harmonic transition-state theory on rev-vdW-DF2 gives cyclo[C(CH2CH3)CH(O)CHCHCHCH](ads) + O(ads) → cyclo[C(CH2CH2)CH(O)CHCHCHCH](ads) + OH(ads) on Ru(10-11) (remark: this method missed its lab check on barriers) a log10 of the forward rate constant in s⁻¹ (200 °C, per site at unit coverages) of -1.0, a log10 of the forward rate constant in s⁻¹ (300 °C, per site at unit coverages) of 1.2, a log10 of the forward rate constant in s⁻¹ (400 °C, per site at unit coverages) of 2.8 and a log10 of the backward rate constant in s⁻¹ (300 °C, per site at unit coverages) of 3.6.

harmonic transition-state theory on RPBE//rev-vdW-DF2 predicts that the conversion of H2O* + Cl* to HCl* + OH* on the Si-terminated (011) slab of RhSi in the MnP structure (unit cell with b < a < c) (remark: a lower minimum lies just before the saddle) has a log10 of the forward rate constant in s⁻¹ (200 °C, per site at unit coverages) of 7.3, a log10 of the forward rate constant in s⁻¹ (300 °C, per site at unit coverages) of 8.1 and a log10 of the forward rate constant in s⁻¹ (400 °C, per site at unit coverages) of 8.7.